First-principles data

monoclinic LiBO2 | GGA-PBEsol | minimum optical phonon frequency ω_min at the Γ point (imaginary modes negative) 100.8 cm^-1 | average high-frequency dielectric constant 2.654 | directionally averaged long-wavelength refractive index 1.629
Ga-Al compound GaAl2 (space group I4/mmm), P = 4 GPa | PET-OMat-S (machine-learned potential) | minimum optical phonon frequency ω_min at the Γ point (imaginary modes negative) 72.33 cm^-1
Ge5 Si1 (space group Imm2), -0.75% (001) biaxial strain | Tersoff (force field) | minimum optical phonon frequency ω_min at the Γ point (imaginary modes negative) 135.1 cm^-1
Li-Rh-Cd-Pb compound Li4Rh2CdPb (space group R3m) | MACE-MPA-0 (machine-learned potential) | minimum optical phonon frequency ω_min at the Γ point (imaginary modes negative) 47.98 cm^-1
Zr-Ta compound ZrTa (space group P-3m1) | GGA-PBEsol | minimum optical phonon frequency ω_min at the Γ point (imaginary modes negative) -95.54 cm^-1
Ti (space group P6/mmm), uniaxial strain ε = -0.5% along [11-20] | PET-OMAD-S (machine-learned potential) | minimum optical phonon frequency ω_min at the Γ point (imaginary modes negative) 107.1 cm^-1
SiGe (space group Pmma), +2% biaxial strain in the (010) plane | GFN1-xTB (tight binding) | minimum optical phonon frequency ω_min at the Γ point (imaginary modes negative) 89.16 cm^-1
B4N3P (space group Amm2) | GGA-PBEsol | minimum optical phonon frequency ω_min at the Γ point (imaginary modes negative) 268.4 cm^-1